Simulation summary

Q: What does ωB97M-V//ωB97X-D3(BJ) give for the gas-phase dissociation SbH2(NHtBu)⁻ → SbH(NHtBu)⁻ + H (remark: not checked against measurements; the ion is at best metastable)?
A: The fragmentation energy at 0 K is 1.21 eV.

Q: What does DD-r²SCAN give for silicon substituting for hafnium neighboring tungsten substituting for hafnium in m-hafnium dioxide (net spin moment: 1 μB for charge +1, 2 μB for charge 0, metastable defect configuration for charge 0)?
A: The (+/0) charge transition level above the VBM is 4.31 eV and the (+/0) charge transition level below the CBM is 2.27 eV.

Task: estimate the PBE0-D3(BJ)/SMD//B3LYP-D4 with no outer waters result for [Cu(H2O)6]²⁺ + C6H12NO4⁻ = [Cu(C6H12NO4)(H2O)2]⁺ + 4 H2O (aqueous) (ligand, in any protonation state: bicinate) (remark: the same calculation in ωB97M-V/SMD missed its lab check; the method's mean absolute error on like measurements is 10.0 log units).
Answer: lg K for complex formation at 25 °C 22.8

Task: estimate the rev-vdW-DF2//r²SCAN+rVV10 result for the ligand transfer F* + AlCl(CH3)2 → CH3* + AlFCl(CH3), which hands CH3 to a top Al atom (originally bonded to 6 F; already with 1 CH3 in place of as many F) on 6-fold site of α-AlF3(01-12) (in-plane supercell area: 1.92 nm2) (remark: not checked against measurements; the product has a lower form).
Answer: reaction energy ΔE = E(separated products) − E(separated reactants) 1.93 eV and desorption energy (E_des) of the gas-phase product 2.23 eV

Q: What does DD-PBE0 on HSE06 geometries give for hafnium substituting for zirconium neighboring magnesium substituting for zirconium in monoclinic zirconium oxide (charge -1, spin 1/2, about C1 symmetry, nucleus: O with 1 Mg at 2.18 Å, 1 Zr at 2.20 Å and 1 Hf at 2.23 Å, with the most spin) (remark: this charge is never the stable one)?
A: The isotropic ¹⁷O HFCC is -40.9 MHz, the uniaxial hyperfine constant b of the oxygen-17 nucleus (A∥ = a + 2b) is -125 MHz, the ¹⁷O quadrupolar coupling constant CQ is -14.8 MHz and the Voronoi atomic spin population ρ is 0.856 electrons.

Q: What does ωB97M-V/SMD//B3LYP-D4 give for acidic Si–O hydrolysis (cluster: Si(OSiH3)(OH)2-OSiH3, model for: SiO2, etchant: aq. H3O⁺) (1 M etchant, 6 more waters treated explicitly, associative channel) (remark: this method missed its lab check; the change with temperature is unreliable; probably too high, as the hydronium must stay beside the bond)?
A: The Gibbs energy of activation at 80 °C taken as the largest increase from the reactants or any preceding minimum is 90.9 kJ/mol, the common logarithm of the transition-state theory (TST) rate per bond per second in 1 molar etchant at 80 °C is -0.6, the Gibbs energy of activation at 160 °C taken as the largest increase from the reactants or any preceding minimum is 108.6 kJ/mol and the common logarithm of the transition-state theory (TST) rate per bond per second in 1 molar etchant at 160 °C is -0.1.

Q: What does transition-state theory on RPBE//r²SCAN+rVV10 give for the etch step (*Ge)(*Si)(*SiH)GeH + HCl(g) → (*Ge)(*Si)GeHCl + *SiH2 (HCl breaking the Ge-Si dimer bond) on Si0.5Ge0.5(100)-2×1 with one H saturating the dangling bond of each dimer atom (bond cleavage at the Ge initially bound to H (1.54 Å), Si (2.40 Å), Si (2.46 Å) and Ge (2.44 Å), the broken bond being 2.46 Å long, 1.22 nm² cell) (remark: r2SCAN+rVV10 missed its lab check on barriers; a lower path may exist; one random arrangement of the alloy)?
A: The log10 of the forward rate per vacant site (s⁻¹) from the gas at a reactant partial pressure of 1 Torr and 25 °C is -24.4, the log10 of the forward rate per vacant site (s⁻¹) from the gas at a reactant partial pressure of 1 Torr and 250 °C is -12.6 and the log10 of the forward rate per vacant site (s⁻¹) from the gas at a reactant partial pressure of 1 Torr and 600 °C is -6.1.

Task: estimate the rev-vdW-DF2//r²SCAN+rVV10 result for the reaction OH* + NH3 → NH2* + H2O (surface group's replacement) on β-Ga2O3(010), hydroxylated, terminal OH 5.8 nm⁻², bridging OH 5.8 nm⁻² (1.37 nm² simulation cell) (remark: not checked against measurements; the barrier may be largely the molecule's release from another site).
Answer: barrier height referenced to the adsorbed state 1.03 eV, apparent barrier referenced to separated reactants 0.00 eV, backward barrier from the adsorbed products 0.28 eV and overall energy barrier including desorption (largest rise from any state to a later one) 1.28 eV